Simulation summary

bare (111)-oriented nickel surface, ordered monolayer of the thiol C18H38S (R-SH → RS* + ½ H2, R = octadecyl), 3.85 molecules per nm², 1 per cell
functional: BEEF-vdW on rev-vdW-DF2 geometries
remark: not checked against measurements; uncertain by about 0.2 μB
m_spin(coated FM slab) − m_spin(uncoated FM slab): -0.4 μB per molecule